| compound | symmetry | theory | remark | net spin moment [μB per atom] |
|---|---|---|---|---|
| orthorhombic copper aluminum selenide | #26 | r²SCAN+rVV10 | - | 0.00 |
| Ra2ZrTaO6 | Fm-3m | DFT (r2SCAN) | - | 0.00 |
| LuYAl2O6 | Ibca | DFT (r2SCAN) | - | 0.00 |
| Li8TlBi2GaO12 | P2 | DFT (r2SCAN) | - | 0.00 |
| orthorhombic PbTcO₃ | #74 | DFT (r2SCAN) | - | 0.00 |
| cubic LiAg₂CeF₆ | #225 | r²SCAN+U | the magnetic order is undecided | 0.08 |
| monoclinic Ba₇CuNb₁₆O₄₈ | #6 | r²SCANh | the magnetic order is undecided | 0.01 |
| rhombohedral IrPt₁₂Ag₁₃ | #148 | DFT (r2SCAN) | - | 0.00 |
| orthorhombic Fe₅B₆ | #65 | DFT (r2SCAN) | - | 0.83 |
| Mg4CrZn5Sn6As16 | P-4 | r²SCAN+rVV10 | - | 0.00 |
| cubic InSCl | #216 | r²SCAN+rVV10 | - | 0.00 |
| orthorhombic Er₅Pd₂Au | #62 | DFT (r2SCAN) | 4f moments left out | 0.00 |
| tetragonal TaSiAs | #129 | DFT (r2SCAN) | - | 0.00 |
| 1:2 ordered perovskite barium zinc tantalum oxide | - | DFT (r2SCAN) | - | 0.00 |
| triclinic Sr₁₆PbBi₇PtSc₇O₄₈ | #2 | r²SCANh | - | 0.00 |
| orthorhombic In₄Al₂S₉ | #36 | r²SCAN+rVV10 | - | 0.00 |